DFT results

SevenNet-l3i5 (machine-learned potential) gives the (100) surface of UO3 [P212121] (7.8 Å film) a surface energy of 0.55 J/m².
rVV10 gives a freestanding sheet of tetragonal titanium monotelluride (TiTe) [P4/nmm, tetragonal] (3L) a work function of 3.91 eV.
vdW-DF-C09 gives the (110) face of tetragonal cadmium germanium nitride (CdGeN₂) [I4̄2d, tetragonal] (film 5.2 angstroms in thickness) a calculated band gap of 1.04 eV.
r²SCAN gives RuIr [I41/amd] a density of states within about 0.4 eV of the Fermi level of 0.931 states/eV per atom.
r²SCAN+SOC predicts that Ti substituting for Sc (site 3 of 3) in Sc5Pt4Sn [P4/mmm] (1 in 20) has a density of states within about 0.4 eV of the Fermi level of 0.640 states/eV per atom.
HSE predicts that cubic Br₆Cs₂Ge [Fm3̄m, cubic] has a calculated band gap of 2.17 eV.
PET-OMAD-S+D3(BJ) (machine-learned potential) gives triclinic ordered Mg₀.₅Zn₁.₅GaPN₄ [P1, triclinic] an energy of formation of -0.71 eV per atom.
HSE12s+SOC predicts that Ca2HgBr6 [C2/m] (remark: doubtful) has a hole mass (harmonic mean over directions) of 1.070 m_e.